Simulation summary

CoNi3Cu2 [P4mm], (110) surface, 7.0 Å film; PBEsol; workfunction: 4.88 eV
UIr2Ge2 [P4/nmm], (100) surface, 6.2 Å film; r2SCAN (remark: not the ground state); workfunction: 4.16 eV
Ti3Pd2 (101) [P4/mmm], 11.2 Å thin film; PBEsol; workfunction: 4.15 eV
Y2Zr2N3 (001) [C2/m], 16.6 Å thin film; r2SCAN+D3(BJ)-ATM+SOC; workfunction: 3.60 eV
Ti2TaMn (110) [P4/mmm], 12.6 Å thin film; rev-vdW-DF2; workfunction: 4.63 eV
IrGa2O6 [Pnnm], (100) surface, 9.0 Å film; r2SCAN; workfunction: 7.06 eV
Ag2NiGaF8 (010) [Cmmm], 7.4 Å thin film; r2SCAN+rVV10; workfunction: 7.46 eV
BaMgPdAl [R3m], (11-20) surface, 8.9 Å film; mBEEF; workfunction: 2.98 eV
Ti2CrRh (110) [P4/mmm], 8.5 Å thin film; PBEsol; workfunction: 4.49 eV
CaLa2Zn [P4mm], (110) surface, 5.2 Å film; r2SCAN; workfunction: 2.78 eV
Ru4Pt3 [I4/mmm], (110) surface, 7.6 Å film; PBEsol; workfunction: 5.34 eV
BaRhZn2 (11-20) [R3m], 6.5 Å thin film; r2SCAN; workfunction: 2.90 eV
ScTaRuFe (110) [F-43m], 6.6 Å thin film; LDA (remark: doubtful); workfunction: 4.51 eV
EuCdPb [P63mc], (11-20) surface, 10.0 Å film; HSE06; workfunction: 3.50 eV
Fe5Pt [R-3m], (11-20) surface, 7.7 Å film; PBEsol (remark: not the ground state); workfunction: 4.28 eV
Ni2Al5 [C2/c], (001) surface, 9.9 Å film; PBEsol; workfunction: 4.48 eV
CaPtAl2 (11-20) [R3m], 8.6 Å thin film; r2SCAN+SOC; workfunction: 3.88 eV
VO2 (vanadium dioxide) [Cmcm], (110) facet, 4.7 Å thin film; PBEsol+SOC; workfunction: 5.76 eV [experimental value: VO2 (P21/c): work function = 4.81 eV]
CrPd3Au [C2/c], (110) surface, 8.6 Å film; PBEsol (remark: not the ground state); workfunction: 4.93 eV
CaPtAuAl2 (100) [P4/nmm], 8.6 Å thin film; HISS+SOC; workfunction: 3.94 eV
LaPt2PdSi2 (11-20) [P-3m1], 10.5 Å thin film; PBEsol; workfunction: 4.32 eV
Nb2Mo [I4/mmm], (100) surface, 8.0 Å film; r2SCAN; workfunction: 3.71 eV
TiZn3, (0001) surface slab, around 8 Å in thickness; r2SCAN; workfunction: 4.02 eV
ZrWSi, (001) surface slab, ~8 Å thick, indexed on the ordered crystal's axes; HSE06; workfunction: 4.25 eV
V7Pt (100) [I4/mmm], 4.2 Å thin film; r2SCAN+SOC; workfunction: 4.63 eV
NbRhAl2, (110) surface slab, around 8 Å in thickness, indices relative to the ordered structure's axes, outermost Al exchanged for Cu; BLYP; workfunction: 3.85 eV
Ni6Zn2N, (111) film, about 12 Å thick (on the ordered crystal's own axes); N12; workfunction: 4.86 eV
CaAu2AgZn2 (10-10) [P-3m1], 7.7 Å thin film; r2SCAN+SOC; workfunction: 4.44 eV
ordered LaSe0.8S0.2 (100) [I4/mmm], 4.2 Å thin film; r2SCAN; workfunction: 2.40 eV
TiTa2NbC4 (100) [I-4m2], 6.6 Å thin film; rev-vdW-DF2; workfunction: 3.76 eV
Y2Ni2Sn, (010) surface slab, about 11 Å thick, with gold in place of the outermost nickel; r2SCAN; workfunction: 4.10 eV
ScHfN2 (110) [P4/mmm], 11.2 Å thin film; optB86b-vdW; workfunction: 2.33 eV